First-principles data

According to DFT-LDA, Re2B (I4/mcm) has an a-axis lattice constant of 5.457 Å, a unit-cell parameter c of 4.531 Å, a mass per unit volume of 18.86 g/cm³, an average nearest-neighbor distance of 2.310 Å and a separation of the closest pair of atoms of 2.266 Å.

At the r2SCAN meta-GGA level, SnGeSi$_4$ (P3m1, No. 156) shows a formation energy of 0.1 eV/atom.

According to HSE06 hybrid DFT, the (11-20) surface of CdHgS2 (P3m1) (4.2 Å film) has a calculated band gap of 2.8 eV.

According to optB86b-vdW, a (100) slab of cotunnite (lead dichloride) (Pnma, No. 62) (film thickness 15.1 Å) has an EA of 3.1 eV.

According to DFT (PBE), the (11-20) surface of TaNbC2 (R-3m) (6.3 Å film) has a surface energy γ of 3.2 J/m^2.

According to MACE-MPA-0+D3(BJ) (machine-learned potential), CdInGaSe$_4$ (I$\bar{4}$, No. 82) has a B$_0$ of 37 GPa.

At the DFT (PBE) level, the (11-20) surface of InBP2 (P3m1) (5.4 Å film) (remark: doubtful) shows a vacuum work function of 5.0 eV.

According to DFT (PBEsol), a (100) slab of SnSi$_2$CGe$_2$ (Imm2, No. 44) (film thickness 7.5 Å) has a calculated band gap of 0.0 eV.

According to SevenNet-l3i5 (machine-learned potential), Al4C (R-3m) has an average volume per atom of 20 Å³/atom.

According to DFT (PBEsol), the (010) surface of InGa2Al3N6 (Cm) (14.4 Å film) has a surface energy γ of 2.1 J/m^2.

According to rSCAN, the point defect $\mathrm{Fe_{Ni}}$ in MoNiSi (F$\bar{4}$3m, No. 216) (site fraction 1/8) (remark: doubtful) has an electronic density of states near the Fermi level (within about 0.4 eV) of 0.696 states/eV per atom, a spin polarisation of the electronic states near the Fermi level of 38.12 %, a net magnetic moment of the simulation cell (spin only) of 12.43 μ_B and a maximum site-projected spin moment of 1.466 μ_B.

According to r2SCAN meta-GGA, P substituting for Si (next to 1 C) in Si4CGe3 (R3m) (1 in 16) has an electronic density of states near the Fermi level (within about 0.4 eV) of 0.110 states/eV per atom.

According to DFT (PBEsol), the (100) surface of SnGeSi (Imm2) (8.2 Å film, hydrogen-capped) has an ionization potential (IP) of 4.5 eV.

According to RPBE, a (0001) slab of trisilver arsenide (Ag$_3$As) (P6$_3$/mmc, No. 194) (film thickness 9.6 Å) has an electronic density of states near the Fermi level (within about 0.2 eV) of 0.455 states/eV per atom.

According to DFT (PBEsol), the (110) surface of NbRu2Al (Fm-3m) (4.4 Å film) has a vacuum work function of 4.7 eV.

At the DFT (PBEsol) level, the (100) surface of matlockite-type BaFCl (P4/nmm) (8.7 Å film) shows an EA of 1.2 eV.